Within B3LYP-D4/C-PCM with no outer waters, [Co(S2O3)(H2O)5] in water (octahedral, quartet, ligand bound by 1 S; ligand, in any protonation state: thiosulfate) is found to have a bond length between Co and the ligand S atom of 2.413 angstrom, a shortest Co–Ow bond distance of 2.141 angstrom and a longest Co–O(H2O) bond of 2.170 angstrom.